Calculated properties

## Li3MnAl3O8 (R-3m)
the spin-polarised Bethe-Salpeter equation (on G0W0's levels from HSE06) results
lowest crystal-field (d-d) exciton energy calculated with the BSE: 3.55 eV